{"compound": "TMI on a clean Mo(110) surface", "system": "intact molecule, surface coverage 0.89 nm^-2", "method": "rev-vdW-DF2", "remark": "partly dissociated, with a bond stretched by over 18%; at best metastable, as a reacted form is lower in r2SCAN+rVV10", "shortest C(adsorbate)-Mo(surface) bond length [angstrom]": 2.21}